First-principles data

We ran DD-PBE0 on HSE06 geometries on Hf-site Co in HfSiO4 (No. 141) (charge -1, spin 2, about C2v symmetry) and found that its spin population summed over all Co atoms is 3.29 electrons, its spin population summed over all Hf atoms is 0.00 electrons, its spin population summed over all O atoms is 0.69 electrons and its spin population summed over all Si atoms is 0.02 electrons.

When Co on La's site in hexagonal La2O3 (P-3m1) (charge +3, spin 5/2, about Cs symmetry) is calculated with r2SCAN on HSE06 geometries (remark: a lower, rearranged state exists), the spin population summed over all Co atoms is 3.14 electrons, the spin population summed over all La atoms is 0.04 electrons and the spin population summed over all O atoms is 1.82 electrons.